{"formula": "Pd3In2S2", "sg": "R-3m", "case": "neutral O interstitial, 28-atom cell, from the pure elements", "xc": "DFT-HSE06", "remark": "doubtful: it includes the strain energy of another functional's geometry", "formation enthalpy [eV]": 0.0}
{"formula": "Hf12ZrAl3", "sg": "P4/mmm, no. 123", "case": "Hf_Al⁰ center (site 2 of 2), 32-atom cell, from the pure elements", "xc": "DFT-PBEsol", "formation enthalpy [eV]": 1.5}
{"formula": "In2Al3P5", "sg": "I-4m2", "case": "neutral In-on-Al antisite (site 2 of 2), 30-atom cell, from the pure elements", "xc": "DFT-PBEsol", "formation enthalpy [eV]": 0.7}
{"formula": "Sr2CaPt6PdB2", "sg": "P-1, no. 2", "case": "Pt_B⁰ center, 36-atom cell, from the pure elements", "xc": "DFT-HSE06", "remark": "doubtful: it includes the strain energy of another functional's geometry", "formation enthalpy [eV]": 4.2}
{"formula": "Al2Ge2O7", "sg": "P21/m, no. 11", "case": "V_O⁰ center (site 5 of 5), 44-atom cell, from the pure elements", "xc": "MACE-MPA-0 (machine-learned potential)", "formation enthalpy [eV]": 3.8}
{"formula": "RbScHgBr6", "sg": "P312, no. 149", "case": "H_i⁰ center, 27-atom cell, from the pure elements", "xc": "LAK", "remark": "doubtful: it includes the strain energy of another functional's geometry", "formation enthalpy [eV]": 1.4}
{"formula": "Ti6Ni7Al16", "sg": "Fm-3m, no. 225", "case": "Ni_Al⁰ center (12-fold site), 29-atom cell, from the pure elements", "xc": "DFT (LDA)", "remark": "doubtful: it includes the strain energy of another functional's geometry", "formation enthalpy [eV]": 0.5}
{"formula": "VRuFePt", "sg": "Pmmm, no. 47", "case": "v_V⁰ center, 32-atom cell, from the pure elements", "xc": "DFT-r2SCAN", "remark": "doubtful", "formation enthalpy [eV]": 2.8}
{"formula": "BaSr2Ti3O9", "sg": "P-3m1, no. 164", "case": "V_O⁰ center (site 1 of 2), 30-atom cell, from the pure elements", "xc": "MACE-MPA-0+D3(BJ) (machine-learned potential)", "formation enthalpy [eV]": 5.3}
{"formula": "BaCaCu2Si2", "sg": "P-3m1, no. 164", "case": "Si_Cu⁰ center, 24-atom cell, from the pure elements", "xc": "DFT-HSE06", "remark": "doubtful: it includes the strain energy of another functional's geometry", "formation enthalpy [eV]": -1.2}
{"formula": "TiTa3Co8", "sg": "P-4m2", "case": "neutral Ti-on-Ta antisite (next to 12 Co and 4 Ta), 24-atom cell, from the pure elements", "xc": "MACE-MPA-0 (machine-learned potential)", "formation enthalpy [eV]": -0.3}
{"formula": "HfPo", "sg": "P63/mmc, no. 194", "case": "V_Po⁰ center, 36-atom cell, Hf-rich", "xc": "DFT-r2SCAN", "formation enthalpy [eV]": 0.4}
{"formula": "TiMo2Mn", "sg": "F-43m", "case": "neutral Ti-on-Mn antisite, 32-atom cell, from the pure elements", "xc": "DFT-PBEsol", "formation enthalpy [eV]": 0.2}
{"formula": "MgZr2Pd9", "sg": "P4/mmm, no. 123", "case": "Mg_Pd⁰ center (site 2 of 4), 24-atom cell, from the pure elements", "xc": "r²SCAN-L", "remark": "doubtful: it includes the strain energy of another functional's geometry", "formation enthalpy [eV]": 0.5}
{"formula": "Zr3RhNiAuZn3", "sg": "P3", "case": "neutral Au-on-Zr antisite, 27-atom cell, from the pure elements", "xc": "MACE-MPA-0 (machine-learned potential)", "formation enthalpy [eV]": 1.3}
{"formula": "CsYIn2Br6", "sg": "R3, no. 146", "case": "In_i⁰ center, 30-atom cell, from the pure elements", "xc": "MACE-MPA-0+D3(BJ) (machine-learned potential)", "formation enthalpy [eV]": 0.6}
{"formula": "MgPt6Sn", "sg": "P4/mmm, no. 123", "case": "V_Mg⁰ center, 32-atom cell, from the pure elements", "xc": "DFT-PBEsol", "formation enthalpy [eV]": 3.6}
{"formula": "Zr2VAl3", "sg": "R-3m, no. 166", "case": "Zr_V⁰ center, 24-atom cell, from the pure elements", "xc": "PET-OMat-S (machine-learned potential)", "formation enthalpy [eV]": 0.4}
{"formula": "SnSi15", "sg": "Cm, no. 8", "case": "V_Si⁰ center (site 11 of 15), 48-atom cell, Sn-rich", "xc": "TM", "remark": "doubtful: it includes the strain energy of another functional's geometry", "formation enthalpy [eV]": 1.3}
{"formula": "ScAgGa", "sg": "P-6m2, no. 187", "case": "Ag_Ga⁰ center, 36-atom cell, from the pure elements", "xc": "DFT-PBEsol", "formation enthalpy [eV]": 1.1}
{"formula": "InGa3N2As2", "sg": "Pm, no. 6", "case": "As_i⁰ center, 32-atom cell, from the pure elements", "xc": "BEEF-vdW", "remark": "doubtful: it includes the strain energy of another functional's geometry", "formation enthalpy [eV]": 2.3}
{"formula": "K2NaI3", "sg": "Immm", "case": "neutral Na vacancy, 30-atom cell, from the pure elements", "xc": "DFT-PBEsol", "formation enthalpy [eV]": 3.7}
{"formula": "Fe2Pd6Au", "sg": "Fmmm, no. 69", "case": "V_Pd⁰ center (next to 2 Au, 2 Fe and 8 Pd), 27-atom cell, from the pure elements", "xc": "r²SCAN+rVV10", "remark": "doubtful: it includes the strain energy of another functional's geometry", "formation enthalpy [eV]": 1.6}
{"formula": "BaGeP2", "sg": "I-42d, no. 122", "case": "V_Ge⁰ center, 32-atom cell, from the pure elements", "xc": "SevenNet-0 (machine-learned potential)", "formation enthalpy [eV]": 1.0}
{"formula": "SnGe8C", "sg": "Cm", "case": "neutral Ge interstitial, 30-atom cell, from the pure elements", "xc": "BEEF-vdW", "remark": "doubtful: it includes the strain energy of another functional's geometry", "formation enthalpy [eV]": -0.1}
{"formula": "CuHg2GaTe4", "sg": "I-4, no. 82", "case": "Te_Hg⁰ center (site 1 of 2), 32-atom cell, from the pure elements", "xc": "AM05", "remark": "doubtful: it includes the strain energy of another functional's geometry", "formation enthalpy [eV]": 1.6}
{"formula": "YCo4Ni8", "sg": "C2/m, no. 12", "case": "V_Ni⁰ center (14-fold site), 26-atom cell, from the pure elements", "xc": "BEEF-vdW", "remark": "doubtful: it includes the strain energy of another functional's geometry", "formation enthalpy [eV]": 1.5}
{"formula": "YRuPdSi2", "sg": "I-4m2, no. 119", "case": "H_i⁰ center, 25-atom cell, from the pure elements", "xc": "DFT (LDA)", "remark": "doubtful: it includes the strain energy of another functional's geometry", "formation enthalpy [eV]": -0.2}
{"formula": "CaRu2BGe2", "sg": "P4/mmm, no. 123", "case": "V_B⁰ center, 24-atom cell, from the pure elements", "xc": "SCAN", "remark": "doubtful: it includes the strain energy of another functional's geometry", "formation enthalpy [eV]": -0.7}
{"formula": "Mn2FePdNi8", "sg": "Amm2, no. 38", "case": "Fe_Ni⁰ center (site 5 of 5), 24-atom cell, from the pure elements", "xc": "DFT-r2SCAN", "formation enthalpy [eV]": 0.3}
{"formula": "RhPt3Pd3", "sg": "R-3, no. 148", "case": "Pd_Pt⁰ center, 28-atom cell, from the pure elements", "xc": "rev-vdW-DF2", "remark": "doubtful: it includes the strain energy of another functional's geometry", "formation enthalpy [eV]": 0.0}
{"formula": "Hf3RhCoCuAl3", "sg": "P-6, no. 174", "case": "V_Hf⁰ center, 27-atom cell, from the pure elements", "xc": "r²SCAN+rVV10", "remark": "doubtful: it includes the strain energy of another functional's geometry", "formation enthalpy [eV]": 3.9}